DFT results

compound & space group & system & method & remark & result \\
\hline
MgScPtZn & F-43m, #216 & - & HSE06 hybrid DFT & - & DOS near E_F (about ±0.2 eV) 0.457 states/eV per atom; average Fermi velocity 7.496 10⁵ m/s; G_H 43.11 GPa; Young's modulus (Voigt–Reuss–Hill average) 113.2 GPa; C11 130.9 GPa; C12 86.27 GPa \\
B2 ScPd & - & - & BLYP & - & DOS near E_F (about ±0.2 eV) 0.720 states/eV per atom; average Fermi velocity 5.901 10⁵ m/s \\
OsPdSb & F-43m, #216 & - & r2SCAN meta-GGA & - & DOS near E_F (about ±0.2 eV) 0.501 states/eV per atom; average Fermi velocity 6.684 10⁵ m/s \\
Ta3Nb4 & I4/mmm & +1.5% biaxial strain in the (110) plane & r2SCAN meta-GGA & - & DOS near E_F (about ±0.2 eV) 1.434 states/eV per atom; strain energy 4.029 meV per atom; half-trace of the in-plane stress tensor (compression negative) 2.276 GPa \\
NiCu2 & P-3m1, #164 & +2.25% uniaxial strain parallel to [11-20] & SCAN & - & DOS near E_F (about ±0.2 eV) 0.576 states/eV per atom; average Fermi velocity 4.937 10⁵ m/s \\
GaAl2N2P & P3m1, #156 & -1.5% uniaxial strain parallel to [11-20] & SCAN & - & DOS near E_F (about ±0.2 eV) 0.063 states/eV per atom \\
TiNi2Si2 & I4/mmm & - & rev-vdW-DF2+SOC & - & DOS near E_F (about ±0.2 eV) 0.777 states/eV per atom \\
SiGe & R3, #146 & 2.5 GPa & r2SCAN meta-GGA & - & DOS near E_F (about ±0.2 eV) 0.082 states/eV per atom \\
MgTiGa2 & P4/mmm, #123 & - & r2SCAN meta-GGA & - & DOS near E_F (about ±0.2 eV) 0.347 states/eV per atom; average Fermi velocity 5.595 10⁵ m/s; intraband plasma frequency ω_p (isotropic average) 4.738 eV; ħω_p,ab 4.543 eV; Drude plasma frequency for light polarized along c 5.105 eV; orientationally averaged ρλ figure of merit 15.34 10⁻¹⁶ Ω m² \\
Hf4Ga2CN & P-3m1, #164 & - & LDA (VWN) & doubtful: the average over energy may be far from the value at the Fermi level itself, and can even change the other way & DOS near E_F (about ±0.2 eV) 0.339 states/eV per atom \\
YTiB4 & P6/mmm & on the lattice of YZrB4 & LDA (VWN) & - & DOS near E_F (about ±0.2 eV) 0.290 states/eV per atom \\
Ti3Si & I4/mmm, #139 & - & WC & - & DOS near E_F (about ±0.2 eV) 0.937 states/eV per atom; average Fermi velocity 2.553 10⁵ m/s \\